Calculated properties

MoPd6Au2 (C2/m) by MACE-MPA-0 (machine-learned potential) → bulk modulus K 170 GPa
Ag5Al4 (Immm) by PBEsol → min. optical phonon freq. at Γ (imag. as negative) 38.24 cm⁻¹
InGaAl8As4P6 (Pm), biaxial ε_∥ = -0.75%, (001) plane by HSE06 → calculated min. direct gap 2.009 eV, strain-induced change in total energy 1.555 meV/atom, average in-plane normal stress (+ tensile, − compressive) -1.347 GPa
Na2AgTlF6 (R3), at 7.5 GPa by DD-RSH-CAM → calculated bandgap 5.56 eV
SrYMg4Pt2 (Amm2), uniaxial strain ε = -1% along [100] by r2SCAN → lattice parameter a 8.184 Å, cell length b 4.237 Å, lattice parameter c 10.59 Å, calculated density 6.008 g/cm3, average nearest-neighbor distance ⟨d_NN⟩ 2.811 Å, shortest Y–neighbor distance in the first coordination shell 3.029 Å
Sc4WMn5 (P4/mmm) by PBEsol+DMFT → largest long-lived d-shell local moment in the paramagnetic state 2.311 μB, maximum instantaneous local moment of a d shell 2.806 μB
In3GaAl3P7 (R3m), +1% biaxial strain in the (0001) plane by PBEsol → calculated bandgap 0.98 eV
Sc2Ti2ReAl3 (I-4m2) by HSE06 → formation energy -0.45 eV/atom
Tl2CdGeS4 (I-42m) by GLLB-SC → harmonic mean of the directional hole effective masses 0.860 mₑ
CsKRhF6 (P3m1), under +4.5% shear between [0001] and [1-100] by PET-OMat-S (machine-learned potential) (remark: doubtful: it relaxed to a cell whose proportions differ from the given one's by over 8%) → strain-induced change in total energy 0.770 meV/atom, shear stress component 0.274 GPa
TaCo2 (Fd-3m), -4.5% uniaxial strain along [111] by optB88-vdW → net magnetization 0.08 μB per atom
Cd8S3O2SeTe2 (Pmm2) by PBEsol → lattice parameter a 4.130 Å, cell length b 8.371 Å, lattice parameter c 11.47 Å, calculated density 5.701 g/cm3, average nearest-neighbor distance ⟨d_NN⟩ 2.410 Å
PrRhSi (P4/nmm) by HISS → N(E) within ~0.2 eV of E_F 0.402 states/eV per atom, spin polarization near the Fermi level 63.55 %, largest local magnetic moment (spin contribution) 2.095 μB
Rh5Ni2 (I4/mmm), at 8 GPa by PBEsol (remark: doubtful) → spin polarization near the Fermi level -10.80 %
ZnSnN2 (R3m), started as Cm by r2SCAN+D3(BJ) → calculated density 6.528 g/cm3, average nearest-neighbor distance ⟨d_NN⟩ 2.037 Å, lattice parameter a 3.380 Å, lattice parameter c 16.36 Å, d_min(Sn–any atom) 2.013 Å
BaAgAl3 (I4mm) by r2SCAN → N(E) within ~0.2 eV of E_F 0.424 states/eV per atom, Hill shear modulus 35.13 GPa, E_Hill 87.34 GPa, elastic tensor component C11 107.0 GPa, elastic tensor component C12 16.92 GPa, elastic tensor component C13 44.90 GPa
HfZrV6N8 (Fmmm) by PBEsol+DMFT → largest long-lived d-shell local moment in the paramagnetic state 0.768 μB, maximum instantaneous local moment of a d shell 1.897 μB, quasiparticle mass enhancement 1.880
Rh2NiCu2Al5 (Cm) by r2SCAN → average distance from the Rh site to its first coordination shell 2.625 Å
Cu2HgZrS2Te2 (C2), uniaxial strain ε = -2.25% along [001] by PBEsol → electron band mass 0.34 mₑ
FeCo8 (I4/mmm), uniaxial strain ε = +1% along [100] by PBEsol → volume per atom 10.5 Å^3/atom
SnInScTe4, free-standing 2D crystal by LDA (VWN) → calculated bandgap 0.00 eV
SrLa2Pd9 (R-3m) by r2SCAN → lattice parameter a 5.449 Å, lattice parameter c 27.08 Å, calculated density 9.468 g/cm3, average nearest-neighbor distance ⟨d_NN⟩ 2.814 Å, shortest Sr–neighbor distance in the first coordination shell 3.146 Å, longest center-to-vertex distance in the Sr coordination polyhedron 3.710 Å
NbPt2Co (P4/mmm) by SevenNet-0 (machine-learned potential) (remark: without LO-TO splitting) → top zone-centre optical mode 176 cm⁻¹
molybdenum trichloride (Pm-3m) by r2SCAN+SOC → calculated bandgap 0.00 eV
Hf3Pt2NiGe3 (P3m1) by HSEsol+SOC → calculated bandgap 0.96 eV
C8H18N2S4 (C2/m) by r2SCAN+D3(BJ) → formation energy -0.16 eV/atom
Na2ZnF4 (I4/mmm) by r2SCAN → calculated min. direct gap 5.998 eV
Sr2Ca2SbBiSe (I4mm), on the lattice of Ba2Ca2SbBiSe by HSE06 → calculated min. direct gap 1.145 eV
ReSSe (P3m1) by rev-vdW-DF2 (remark: without LO-TO splitting) → top zone-centre optical mode 362 cm⁻¹
CsBe4As3 (P4/mmm) by r2SCAN → elastic tensor component C13 22.50 GPa, elastic tensor component C33 79.51 GPa, elastic tensor component C44 33.15 GPa, polycrystalline Poisson's ratio ν (Hill average) 0.201, polycrystalline longitudinal sound velocity 4.799 km/s, polycrystalline transverse sound velocity 2.937 km/s
Au2SbSe (R-3m) by PET-MAD-S 1.6 (machine-learned potential) → bulk modulus K 90 GPa
WAlO4 (Cmmm), uniaxial strain ε = +1.5% along [010] by LDA → N(E) within ~0.2 eV of E_F 0.223 states/eV per atom